r²SCAN+rVV10 shifted to the HSE06 gap gives Si2H6S in Pbcn a refractive index at 589 nm (along a) of 1.78, a refractive index at 589 nm (along b) of 1.83 and a refractive index at 589 nm (along c) of 1.79.
r²SCAN+rVV10 gives Cd2ZnTe2Se in Cmc21 a field gradient Vzz (Te) of -1.51 ×10²¹ V/m², a field gradient's asymmetry (Te) of 0.53, a field gradient Vzz (Se) of 3.03 ×10²¹ V/m² and a field gradient's asymmetry (Se) of 0.24.